DFT results

At the r2SCAN+rVV10 level, triclinic C6H9N5O4 [P-1, triclinic] shows a C 2p orbital occupancy per atom of 2.1, a band center ε_2p − E_VBM of occupied C states of -5.87 eV, a H 1s orbital occupancy per atom of 0.6, a band center ε_1s − E_VBM of occupied H states of -6.79 eV, an O 2p orbital occupancy per atom of 4.7 and a band center ε_2p − E_VBM of occupied O states of -3.39 eV.
At the r²SCAN level, hexagonal Ti3MnPd2Al3 intermetallic [P-62m, hexagonal] shows a Ti 3d orbital occupancy per atom of 2.9, a titanium 3d band centre (filled states only, Fermi level at zero) of -1.97 eV, a Mn 3d orbital occupancy per atom of 6.0, a manganese 3d band centre (filled states only, Fermi level at zero) of -1.91 eV, a Pd 4d orbital occupancy per atom of 9.3 and a palladium 4d band centre (filled states only, Fermi level at zero) of -4.10 eV.
At the r2SCAN+rVV10 level, monoclinic Au3Cs6Br2Cl [C2/m, monoclinic] shows a Cs 5p orbital occupancy per atom of 6.0, a band center ε_5p − E_VBM of occupied Cs states of -7.36 eV, an Au 5d orbital occupancy per atom of 10, a band center ε_5d − E_VBM of occupied Au states of -1.11 eV, a Br 4p orbital occupancy per atom of 5.8 and a band center ε_4p − E_VBM of occupied Br states of -1.45 eV.
At the r2SCAN+rVV10 level, monoclinic Y6Ir2AuTe3 (yttrium iridium gold telluride) [C2/m, monoclinic] shows a Te 5s orbital occupancy per atom of 1.7, a tellurium 5s band centre (filled states only, Fermi level at zero) of -11.77 eV, a Te 5p orbital occupancy per atom of 4.6 and a tellurium 5p band centre (filled states only, Fermi level at zero) of -3.34 eV.